First-principles data

* Cs2Sn2O3 (R-3m): GGA-PBEsol (remark: without LO-TO splitting) highest zone-center phonon 647 cm-1
* MgAgZn (I4mm): PET-OMAD-S (machine-learned potential) (remark: without LO-TO splitting) highest zone-center phonon 255 cm-1
* MgGa₂Se₄ (P-42m): SOGGA (remark: without LO-TO splitting) highest zone-center phonon 303 cm-1
* SbSO3F (P21/m): HSE (remark: without LO-TO splitting) highest zone-center phonon 1030 cm-1
* Ba₂LaBiO₆ (C2/m): GGA-PBEsol (remark: without LO-TO splitting) highest zone-center phonon 630 cm-1
* TaAl₂ (Cmmm): BLYP (remark: without LO-TO splitting) highest zone-center phonon 332 cm-1
* ScCo₂Pb (Fm-3m): SevenNet-l3i5 (machine-learned potential) (remark: without LO-TO splitting) highest zone-center phonon 196 cm-1
* LiSrBi (P63/mmc): SOGGA11 (remark: without LO-TO splitting) highest zone-center phonon 336 cm-1